Calculated properties

crystal	space group	theory	result
K5Pr4Si4O16F	I-4, #82	r²SCAN	ab-plane effective electron mass 1.2 m_0; electron effective mass along c 0.79 m_0
BiAuS2	P1	HSE	calculated bandgap 1.35 eV